Calculations on an In atom (with a share of the trapped electrons; neighbours O at 2.11, 2.12, 2.15 and 2.42 Å; nearest metal Zn at 2.73 Å; 1.71 Å from the defect) at an O vacancy (charge 0; the missing O was bonded to 2 In and 2 Zn; nearest metals In at 1.7 Å, Zn at 1.9 Å, In at 2.1 Å, Zn at 2.1 Å and Ga at 3.4 Å) in low-density non-crystalline InGaZnO<sub>4</sub> (mass density 5.24 g/cm³) with r2SCAN ΔSCF (remark: not checked against measurements; a learned potential made the glass) yield a XPS chemical shift ΔE<sub>b</sub> of the In 3d level relative to its mean in the defect-free film of -0.70 eV.